Calculated properties

formula; system; theory; remark; log10 of the rate in Hz at 100 °C for the lowest-barrier hop that takes H off a metal and into a hydroxyl, charge +1; log10 of the rate in Hz at 250 °C for the lowest-barrier hop that takes H off a metal and into a hydroxyl, charge +1; log10 of the rate in Hz at 400 °C for the lowest-barrier hop that takes H off a metal and into a hydroxyl, charge +1
hydrogen-occupied oxygen vacancy (one H) in amorphous InGaZnO4; averaged across sites; HSE06 + transition-state theory with r²SCAN prefactors; "a learned potential made the glass; not checked against measurements; in r2SCAN it would probably ionise first at some sites"; -3.5; 1.2; 3.9